DFT results

formula & space group & functional & remark & result & experiment \\
\hline
InCuPtPd & I-4m2 & r2SCAN & - & bulk modulus K 172 GPa & - \\
Ru2CaAsP & I4mm & r2SCAN & - & shear modulus μ 69.3 GPa; Young's modulus of elasticity 170 GPa; Poisson's ratio (μ) 0.23; theoretical density 6.75 g/cm³; bulk modulus of elasticity 90.7 GPa; AU 1.2 & - \\
FeB4O7 & P21/m & r2SCAN+U & - & elastic constant C44 128 GPa; elastic constant C55 100 GPa; elastic constant C66 137 GPa; elastic constant C15 -35.4 GPa; elastic constant C25 -7.3 GPa; elastic constant C35 -3.8 GPa & - \\
Ca2In2O5 & Ima2 & r2SCAN & - & dE_g/dP 20.3 meV/GPa; theoretical band gap volume deformation potential -2.34 eV; theoretical derivative of the smallest direct gap with respect to ln V -2.34 eV; bulk modulus of elasticity 115 GPa & - \\
Mg2NiIn8 & P4/mmm & r2SCAN & - & interband imaginary permittivity ε″ at 3 eV 7.9; interband imaginary permittivity ε″ at 5 eV 1.9 & - \\
Mo2PbCaO8 & P-3m1 & r2SCAN & - & conduction-band effective mass 1.70 m0 & - \\
MnCaSi & P4/nmm & r2SCAN & - & shear modulus μ 45.5 GPa; Young's modulus of elasticity 108 GPa; Poisson's ratio (μ) 0.19; theoretical density 3.29 g/cm³; bulk modulus of elasticity 58.2 GPa; AU 0.32 & - \\
Pd3K2As & R-3m & r2SCAN & - & interband imaginary permittivity ε″ at 3 eV 9.8; interband imaginary permittivity ε″ at 5 eV 4.2 & - \\
MnCuCsSe3 & P2_1/m & r2SCAN+rVV10 & - & mean Bader effective charge QB of Cs 0.78 e; mean Bader effective charge QB of Cu 0.39 e; mean Bader effective charge QB of Mn 1.19 e; mean Bader effective charge QB of Se -0.79 e & - \\
Al8Cu4Hf & I4/mmm & r2SCAN & - & abs. cross section per particle volume (small sphere in water, 400–700 nm) 10 μm²/μm³; abs. cross section per particle volume (small sphere in water, 700–1350 nm) 3.3 μm²/μm³ & - \\
Hf2ZrNiPd3As4 & Pm & r2SCAN & - & bulk modulus K 138 GPa & - \\
Ba4IrAg & C2/c & r2SCAN & metallic, and in good metals electrons carry most of the heat & bulk/shear modulus ratio 2.30; compressional wave velocity 2.04 km s⁻¹; transverse elastic wave velocity vt 1.07 km s⁻¹; mean sound speed 1.20 km s⁻¹; Debye temperature 102 K; minimum phonon thermal conductivity 0.19 W/m·K & - \\
ULiRbCl5 & C2/c & r2SCAN+U & - & shortest Li–Cl bond length 2.38 Å; shortest U–Cl bond length 2.77 Å; shortest Rb–Cl bond length 3.24 Å & - \\
CuAlO5As & P2_1/c & HSE06 & - & max abs(m) in Cu atomic spheres 0.78 Bohr magnetons & - \\
LaSc2Ga6 & P6/mmm & r2SCAN & - & Ga 4s PDOS per atom integrated over occupied states 1.0; Ga 4s-band center vs. EF (occupied states) -7.16 eV; Ga 4p PDOS per atom integrated over occupied states 2.4; Ga 4p-band center vs. EF (occupied states) -2.92 eV & - \\
K2Th2PuTe6 & C2/m & r2SCAN+rVV10 & - & ωp 0.65 eV; RMS Fermi velocity 1.13 ×10⁵ m/s; product of electrical resistivity ρ and carrier mean free path λ 184 ×10⁻¹⁶ Ω m²; lowest plasma frequency ωp 0.46 eV; highest plasma frequency ωp in any direction 0.76 eV; resistivity × MFP along the best axis 134 ×10⁻¹⁶ Ω m² & - \\
Tl4SeCl2 & I-42d & r2SCAN+rVV10 & - & energy above the ground-state hull 34 meV per atom; cohesive energy per atom 2.95 eV per atom; theoretical density 7.64 g/cm³; ΔEf with SOC -0.767 eV per atom & - \\
PaCe2Cs2S6 & C2/m & r2SCAN+rVV10 shifted to the HSE06 gap & - & n∞ 2.09; high-frequency dielectric constant 4.36; index of refraction n for 589 nm light 2.19; static electronic birefringence 0.167; birefringence Δn at 589 nm 0.222; lowest photon energy with direct absorption coefficient α_dir ≥ 1 μm⁻¹ 1.98 eV & - \\
monoclinic zinc metasilicate pyroxene & - & r2SCAN & - & dE_g/dP 28.8 meV/GPa; theoretical band gap volume deformation potential -1.96 eV; bulk modulus of elasticity 68.1 GPa & bulk modulus 75 GPa (clinopyroxene HT-C2/c) \\
Rh6TiSc5 & Cmmm & r2SCAN & - & Sc 3d partial density of states at the Fermi level per eV per Sc atom 0.33; Ti 3d partial density of states at the Fermi level per eV per Ti atom 0.99; Rh 4d partial density of states at the Fermi level per eV per Rh atom 0.43 & - \\
Pt2MgY2 & P4/mbm & r2SCAN & - & Y 4d PDOS per atom integrated over occupied states 2.1; Y 4d-band center vs. EF (occupied states) -2.81 eV; Pt 5d PDOS per atom integrated over occupied states 9.1; Pt 5d-band center vs. EF (occupied states) -3.53 eV & - \\
Li3AmTe3 & R-3 & HSE06 & - & theoretical energy gap 0.47 eV & - \\
AgPdSr & Cmcm & r2SCAN & - & average Bader volume of Sr 19.7 Å3; average Bader volume of Pd 26.3 Å3; average Bader volume of Ag 23.6 Å3 & - \\
thortveitite-type manganese(II) pyrovanadate & - & r2SCAN+U & - & conduction-band effective mass 2.40 m0 & - \\